We ran r2SCAN on Co4Pd3Mn2 in C2/m, #12 (remark: doubtful: it includes the strain energy of another functional's geometry) and found that its formation energy is -0.06 eV/atom. When Ag4Al3GaSe8 in P1, #1 is calculated with PBEsol, the formation energy is -0.53 eV/atom. When Y2SiSe in I4_1/amd, #141 is calculated with MACE-MPA-0 (machine-learned potential), the formation energy is -1.35 eV/atom. We ran vdW-DF on BaV2F12 in P1 (remark: doubtful: it includes the strain energy of another functional's geometry) and found that its formation energy is -3.21 eV/atom. When HfZr5S2Se10 in P1, #1 is calculated with r2SCAN+D3(BJ), the formation energy is -1.63 eV/atom. We ran PBEsol on Co2Cu4AgAl in Pmm2, #25 and found that its formation energy is 0.06 eV/atom. We ran HSE06 on NiMoO4 in Cmcm and found that its formation energy is -1.82 eV/atom. In experiments on NiMoO4 (C2/m), the formation enthalpy is -251.3 kcal/mol (298 K). We ran r2SCAN+D3(BJ)-ATM on Mg2Zr2Ti in I4/mmm and found that its formation energy is -0.02 eV/atom. We ran LDA on Hf5In2 in C2/m, #12 (remark: doubtful: it includes the strain energy of another functional's geometry) and found that its formation energy is -0.15 eV/atom. We ran PET-OMAD-S (machine-learned potential) on CsRbZn2P2 in P-3m1, #164 and found that its formation energy is -0.42 eV/atom. We ran LAK on Hf2VGe2 in P4/mbm (remark: doubtful: it includes the strain energy of another functional's geometry) and found that its formation energy is -0.57 eV/atom. When Co4In3Sn4Pb in Amm2 is calculated with PBEsol, the formation energy is -0.04 eV/atom. We ran SevenNet-0 (machine-learned potential) on BiGaO3 in Pnma, #62 and found that its formation energy is -1.52 eV/atom. When ordered In0.8Ga0.2P in I-4m2, #119 is calculated with HSE06, the formation energy is -0.35 eV/atom. When Rh3In4 in R-3m, #166 is calculated with vdW-DF-cx (remark: doubtful: it includes the strain energy of another functional's geometry), the formation energy is -0.37 eV/atom. We ran PET-OMat-S (machine-learned potential) on MnCoGa in I4mm, #107 and found that its formation energy is -0.17 eV/atom.